{"formula": "As1 Cs5 Cu1 Sb1", "sg": "R3m", "xc": "r²SCAN+D3(BJ)-ATM", "ΔE_f [eV/atom]": -0.48}
{"formula": "SiAsN", "sg": "P213", "xc": "evGW0@PBEsol", "calculated VBM–CBM gap [eV]": 1.29}
{"formula": "Ba1 Mg1 Se2", "sg": "Cmcm", "xc": "SevenNet-l3i5 (machine-learned potential)", "remark": "without LO-TO splitting", "highest optical phonon frequency at Γ [1/cm]": 295}
{"formula": "1T-tin(IV) selenide", "experiment": "a = 3.811 Å (CdI2 type (C6)), density 6.01 g/cm³ (trigonal)", "xc": "r²SCAN+D3(BJ)", "length of lattice vector a [Å]": 3.826, "c [Å]": 6.222, "crystal density [g cm⁻³]": 5.825, "average nearest-neighbor distance [Å]": 2.712, "min. Se–1NN distance [Å]": 2.712, "maximum distance from Se to its first-shell neighbors [Å]": 2.712}
{"formula": "Mg3 O4 V1", "sg": "P2/c", "case": "-3.6% biaxial strain parallel to (100)", "xc": "r2SCAN", "softest optical mode frequency at q = 0 (negative if unstable) [1/cm]": 206.9}
{"formula": "Co1 Lu1 O1 P1", "sg": "P4/nmm", "case": "-0.75% biaxial strain parallel to (001)", "xc": "HSE06", "cell volume per atom [Å³/atom]": 13.7}
{"formula": "As2 Nb1 Ni1 Sr1", "sg": "I-4m2", "xc": "r²SCAN+rVV10", "cell volume per atom [Å³/atom]": 20.5}
{"formula": "Al3 Ba1 Mg1", "sg": "F222", "xc": "PBEsol", "cell volume per atom [Å³/atom]": 24.4}